Simulation summary

| Compound | Symmetry | System | Functional | Remark | Result |
|---|---|---|---|---|---|
| cubic CrMo₂W | F4̄3m | - | r²SCAN | - | lattice parameter a 6.184 Å; mass density 12.01 g/cm3; average nearest-neighbour interatomic distance 2.678 Å; smallest interatomic separation 2.678 Å |
| SrTiF6 | R-3m | - | PET-MAD-S 1.6+D3(BJ) (machine-learned potential) | - | E_f -3.97 eV/atom |
| tetragonal Ag₂AuSe₄Si | I4̄2m | (1 0 0) surface plane, 11.5 Å thick film | GGA-PBEsol | - | surface energy γ 0.33 J m-2 |
| tetragonal CoEuRuSi₂ | I4̄m2 | - | GGA-PBEsol | - | net magnetic moment μ 1.35 Bohr magnetons per atom |
| chalcopyrite CuInS₂ | - | As_In defect, 1 in every 8 substituted | r²SCAN | - | energy of substitution 2.54 eV |
| tetragonal HfSi₂Ti₂ | P4/mbm | (1 0 0) surface plane, 10.3 Å thick film | r²SCAN | - | calculated bandgap 0.00 eV |
| tetragonal CNNbTi | P4mm | - | OFR2 | - | near-Fermi-level density of states (DOS, window half-width ≈ 0.4 eV) 0.423 states/eV per atom |
| orthorhombic Cr₃Ta₁₃ | Amm2 | - | GGA-PBEsol | - | near-Fermi-level density of states (DOS, window half-width ≈ 0.4 eV) 1.181 states/eV per atom |
| hexagonal Ag₂S₆TeV₃ | P6̄2m | (101̄0) surface plane, 14.1 Å thick film | SG4 | doubtful: it includes the strain energy of another functional's geometry | surface energy γ 1.09 J m-2 |
| InGa4As2Sb3 | R3m | (11-20) surface, 8.5 Å film | r²SCAN | - | electron affinity 3.87 eV |
| monoclinic CoMgZn₁₂ | C2/m | (1 1 0) surface plane, 11.7 Å thick film | BEEF-vdW | - | calculated bandgap 0.00 eV |
| cubic perovskite SrFeO3 | Pm-3m | Ir substituting for Sr, 1 in 8 | GGA-PBEsol | - | near-Fermi-level density of states (DOS, window half-width ≈ 0.4 eV) 0.376 states/eV per atom; spin polarization near the Fermi level -22.25 %; net spin magnetic moment per cell 26.32 Bohr magnetons; largest on-site spin moment 2.700 Bohr magnetons |